Computed values

At the PBEsol (partly with r2SCAN force constants) + T-matrix and Boltzmann transport level, Sn on Mg's site in MgO (space group Fm-3m) (charge +2, no free-carrier scattering, 1e20 defects/cm³) (remark: the same calculation in r2SCAN missed its lab check on dopants that give free carriers) shows an average phonon-defect relaxation rate 1/τ at 2 THz, mass mismatch only of 2.5 ns⁻¹, an average phonon-defect relaxation rate 1/τ at 3 THz, mass mismatch only of 34 ns⁻¹, an average phonon-defect relaxation rate 1/τ at 4 THz, mass mismatch only of 380 ns⁻¹, an average phonon-defect relaxation rate 1/τ at 6 THz, mass mismatch only of 64 ns⁻¹, an average phonon-defect relaxation rate 1/τ at 8 THz, mass mismatch only of 26 ns⁻¹ and an average phonon-defect relaxation rate 1/τ at 12 THz, mass mismatch only of 20 ns⁻¹. According to ωB97M-V//r2SCAN+rVV10, iodoethane adsorbed on amorphous HfO2 surface bearing 6.7 OH groups per nm² (1.19 nm² cell) (remark: not checked against measurements; one patch of a glass that a learned potential made) has a molecular ΔE_ads (negative for binding) of -0.92 eV. According to r2SCAN + Landauer transport, Σ3 (112)[1-10] symmetric tilt grain boundary of CsCl-structured NiAl with substitutional Mo on Al sites (1.24 solute atoms per nm²) (remark: this method missed its lab check on pure metals' clean boundaries; may not be converged) has a ΔγGB (specific resistance change from the clean GB) of 0.301 fΩ m², a RA product of 0.592 fΩ m², a mean probability of electron backscattering at the interface of 38.2 % and a Landauer conductance divided by cross-sectional area of 0.6462 ×10¹⁵ S/m². At the rev-vdW-DF2 level, scission of surface-bound Mo(C6H6)(CO)3 into surface-bound Mo(C6H6)(CO)2 and CO on Mo(110) predosed with O to 11.4 atoms/nm² (1.75 nm² cell) (remark: this method missed its lab check on clean surfaces' barriers; the layer rearranges into a higher form than its reference, and a lower one may exist; the layer has a lower arrangement that the search missed) shows an intrinsic activation energy of the surface step, from the adsorbed reactant of 0.35 eV and a reverse reaction barrier with respect to separately adsorbed products of 1.43 eV. According to RPBE on rescaled r2SCAN geometries, a self-supporting film (orientation (110), thickness 1.13 nm) of tetragonal copper dialuminide (space group I4/mcm, No. 140) (11 atomic layers, both faces Al-terminated and cut 0.77 Å above the next Cu layer) has a density of states at the Fermi level of 0.348 states/(eV atom). At the DD-PBE0 level, interstitial molecular H2 in low-density amorphous InGaZnO4 (ρ = 5.24 g/cm³) (mean over sites beside voids) (remark: a learned potential made the glass; not checked against measurements) shows a lowest single-hop barrier for H2 dissociation into a metal-bound H and a hydroxyl in charge state 0 of 0.55 eV and a lowest barrier for an elementary H2 migration step at charge 0 of 0.90 eV. According to HSE06, a Ga self-interstitial (Ga_{i}) in cubic gallium phosphide (charge 0, spin 1/2, about Cs symmetry, nucleus: Ga with 3 P at 2.30 to 2.43 Å and 1 Ga at 2.67 Å, part of the defect and with the most spin) (remark: this charge is never the stable one; the state is in doubt; the isotropic part lacks core polarization) has a ⁶⁹Ga isotropic hyperfine coupling of 1760 MHz and a dipolar hyperfine coupling T(⁶⁹Ga) (A∥ = A_iso + 2T) of 80.3 MHz. At the ωB97X-D3(BJ) level, gaseous MgCl(SH)⁻ (doublet, anion of: chloro(sulfanyl)magnesium) shows a Mg–Cl distance of 2.310 angstrom, a Mg–S distance of 2.389 angstrom and a Cl-Mg-S bond angle of 114 deg. At the r2SCAN level, Pca2₁ Hf0.5Zr0.5O2 with 6.25% Gd on cation sites and 3.12% F on anion sites (stress-free, one quasi-random Hf15Zr15Gd2O62F2 cell) shows an εr^S (static, mean) of 23.4, an ε11^S (static, a = long axis) of 20.2, an εb at fixed strain (static) of 25.1 and a static dielectric tensor component ε33 at fixed strain, with 3 along the polar axis c of 24.9. According to PBE0-D3(BJ)//ωB97X-D3(BJ), gaseous WCp2H2 (name: bis(cyclopentadienyl)dihydridotungsten) (remark: not checked against measurements; the ion is at best metastable) has an adiabatic electron affinity (EA_a) of -0.77 eV and a VDE of the anion of 0.71 eV. At the r2SCAN+rVV10 level, Ti(C5Me5)(OMe)3 adsorbed on hydroxylated α-Al2O3(0001), with 15.3 bridging OH per nm² (coverage 0.73 per nm², intact) shows a net QTAIM charge of the adsorbate of 0.01 e and an E_vac(after adsorption) − E_vac(before adsorption) of -0.23 eV. At the HISS level, one added water molecule (whole or as two hydroxyls) in amorphous In-Ga oxide (In:Ga = 1:2) (at a site beside a void where it rests at charge 0 as two hydroxyls, with O bonded to Ga at 1.92 Å, Ga at 2.12 Å, In at 2.48 Å, and O bonded to Ga at 1.98 Å, Ga at 1.98 Å) (remark: a learned potential made the glass; not checked against measurements, and a related check on crystals missed; one site in one model) shows an energy of two hydroxyls relative to the intact molecule of -1.23 eV. According to ωB97M-V/SMD//B3LYP-D4, the third transition state in the aqueous cleavage of the Si-O bond of Si(OH)3-OB(OH)3⁻ (a cluster model of borosilicate glass) by water (3 further explicit waters, in pure water, associative path; at this point: Si-O breaks) has a Si-O WBO (bond to leaving group) of 0.25, an IAO partial charge of the central Si of 1.89 e and an IAO charge q(O) of the leaving atom of -0.76 e. According to r2SCAN+rVV10, the reaction Al(SCH3)* + F* + CH3SH(g) → Al(SCH3)2* + HF(g) at a top Al atom (originally bonded to 5 F) on α-AlF3(01-12), five-coordinated site (1.92 nm² cell) (remark: not checked against measurements; a state may be metastable) has a ΔE of ligand uptake of 1.14 eV. At the ωB97M-V//PBE0-D3(BJ) in PySCF level, the gas-phase reaction Al(dmap)Cl2 → AlHCl2 + CH3N(CH3)CH2C(CH3)O (dmap: 1-dimethylamino-2-propoxide) (remark: this method missed its lab check on main-group barriers; the saddle lies below the separated products) shows a transition-state enthalpy relative to reactants at 298 K, one step of 245.0 kJ/mol. At the rev-vdW-DF2 level, CH2CHC(C)O adsorbed on the Ru (10-15) facet shows a shortest C–Ru bond length between adsorbate and surface of 2.02 angstrom, a shortest O–Ru bond length between adsorbate and surface of 1.99 angstrom, a largest C-C bond length inside the adsorbate of 1.47 angstrom, a C–O bond length in the adsorbate of 1.34 angstrom and a C–H bond length in the adsorbate of 1.09 angstrom. According to scalar-relativistic ωB97M-V, an isolated neutral K–V atom pair (lowest electronic state found, spin-unrestricted) (remark: unlike r2SCAN's) has a net unpaired electron count at an internuclear distance of 2 Å of 4 and a net unpaired electron count at an internuclear distance of 2.2 Å of 4. At the HSE06 level, interstitial Ti in B-Nb2O5 (space group C2/c) (remark: this charge state isn't settled) shows a minimum Ti–O interatomic distance in charge state +4 of 1.83 angstrom, a minimum Ti–O interatomic distance in charge state +3 of 1.92 angstrom and a minimum Ti–O interatomic distance in charge state +2 of 1.91 angstrom. At the RPBE level, rhombohedral lithium tantalate (space group R3c, No. 161) (LiNbO3-type structure, in shear on (0001) along [-1100], other stresses relaxed) shows a shear component of the Cauchy stress at an imposed shear strain of 1.4% of 0.96 GPa, a shear component of the Cauchy stress at an imposed shear strain of 3.5% of 2.51 GPa, a shear component of the Cauchy stress at an imposed shear strain of 7% of 5.05 GPa, a shear component of the Cauchy stress at an imposed shear strain of 8.8% of 6.08 GPa, a shear component of the Cauchy stress at an imposed shear strain of 10.5% of 6.88 GPa and a shear component of the Cauchy stress at an imposed shear strain of 11.3% of 6.95 GPa. At the RPBE//r2SCAN+rVV10 level, the reaction CH3* → CH2* + H* (decomposition of an adsorbed fragment; the group's H moves to a surface C atom that is bonded to its site) at two bonded surface atoms (Si-CH3 and bare C) on 4H-SiC(11-20) that is otherwise covered with H (1.07 nm² cell) (remark: not checked against measurements) shows an energy of the products relative to the reactants of 0.11 eV. According to ωB97M-V//ωB97X-D3(BJ), Br atom loss from gaseous MoOClBr to form MoOCl (remark: not checked against measurements) has a BDE at 0 K of 3.71 eV. At the LDA level, a (111) superlattice of perovskite SrTiO3 and LaScO3 (3 and 1 cation planes in turn, stress-free, space group P1, pseudocubic axes a ≤ b ≤ c) (remark: the same calculation in PBEsol on the r2SCAN+rVV10 structure missed its lab check) shows an ε∞,aa of 5.77, a high-frequency relative permittivity ε∞ in the b direction of 5.81 and an ε∞ along c of 5.77. According to transition-state theory on rev-vdW-DF2//r2SCAN+rVV10, H2 adsorbed on a full inhibitor layer of aniline (bound by aniline + OH* → C6H6N* + H2O; 2.3 per nm²) on hydroxylated monoclinic ZrO2(-111), with 4.5 bridging OH per nm² (1.33 nm² cell, gas at 10 Pa) (remark: r2SCAN+rVV10 missed its lab check on layers' densities and losses) has a log10 of the equilibrium fractional coverage by the intact molecule at 250 °C, ignoring reactions of -7.9. According to optB88-vdW//r2SCAN+rVV10, the reaction Mo(CO)6 → Mo(CO)5* + CO* at a full inhibitor layer of butanal (bound by butanal → C4H7O* + ½ H2; 4.0 per nm²), less one molecule per cell, on W (110), bare (1.48 nm² cell) (remark: not checked against measurements) has a reaction energy from the separated reactants to the adsorbed products of -2.59 eV. According to rev-vdW-DF2 on r2SCAN+rVV10 geometries, one NH3 molecule in hydrogen-free silicon oxycarbide glass with 9 atomic percent carbon (simulated as Si42C10O64) (at one cell's lowest site, centred 2.29 Å from the nearest atom of the undisturbed glass, closest contact N to Si 1.96 Å) (remark: not checked against measurements; the glass is a bond-switching model; for the intact gas, which may also react with the glass) has an incorporation energy relative to the isolated gas species (negative if bound) of -1.27 eV. At the r2SCAN level, a Zn atom (neighbours O at 1.90, 1.98, 1.98 and 1.99 Å; nearest metal In at 3.01 Å; 2.33 Å from the defect) at interstitial H (charge +1; as a hydroxyl; nearest metals Zn at 2.3 Å, In at 2.6 Å, In at 2.8 Å, Ga at 2.8 Å and Zn at 3.3 Å) in amorphous indium gallium zinc oxide with an atomic ratio of In:Ga:Zn = 1:1:2 (remark: such values missed their lab check; a learned potential made the glass) shows a ⁶⁷Zn quadrupolar coupling constant C_Q of 12.6 MHz and an electric-field-gradient (EFG) asymmetry η of 0.85. At the rev-vdW-DF2 on r2SCAN+rVV10 geometries level, one N2 molecule in fluorinated silica glass (SiOF) at 7 at.% F (simulated as Si36F8O68) (at one cell's lowest site, centred 3.06 Å from the nearest atom of the undisturbed glass, closest contact N to F 3.04 Å) (remark: not checked against measurements; the glass is a bond-switching model) shows an incorporation energy relative to the isolated gas species (negative if bound) of -0.25 eV. At the r2SCAN+rVV10//rev-vdW-DF2 level, Ir(CH2CHCCH2) adsorbed on the Ir (111) facet (remark: the same calculation in rev-vdW-DF2 missed its lab check) shows an energy of formation from Ir(s), CH4(g) and H2(g) of 4.74 eV. At the PBEsol on HSE06 geometries level, a Si dangling bond (backed by two Si and one O) (charge -1; 0.2 Å into the Si from the Si/SiO2 interface at the channel's upper face; nearest its centre are Si at 0.0 Å, O at 1.7 Å and Si at 2.4 Å) in a stack of HfO2/SiO2 on Si(001) (model 2) (remark: atoms' shifts narrowly missed their lab check; one small model of the interface) shows a defect-induced ΔEB(O 1s) (initial state, one atom 4.2 Å from the defect center, highest of 3 distinct values there) of -0.08 eV. According to scalar-relativistic Hartree-Fock, an isolated pair of neutral Rb and W atoms (lowest electronic state found, relative to the separate atoms) (remark: not checked against measurements; lacks spin-orbit coupling, which matters here) has an interaction energy ΔE_int at 1.1 Å of 154.0 eV, an interaction energy ΔE_int at 1.2 Å of 102.8 eV, an interaction energy ΔE_int at 1.3 Å of 69.75 eV, an interaction energy ΔE_int at 1.4 Å of 48.22 eV, an interaction energy ΔE_int at 1.5 Å of 33.54 eV and an interaction energy ΔE_int at 1.6 Å of 23.41 eV. According to r2SCAN-D4//ωB97X-D3(BJ), the gas-phase dissociative electron attachment e⁻ + CoF4 → CoF3 + F⁻ (remark: not checked against measurements) has a thermochemical threshold Eth(0 K) of -0.75 eV. According to r2SCAN-D4//ωB97X-D3(BJ), the gas-phase dissociative ionization e⁻ + MoMeF4 → MoF4⁺ + CH3 + 2 e⁻ (remark: not checked against measurements) has a thermochemical threshold Eth(0 K) of 11.13 eV.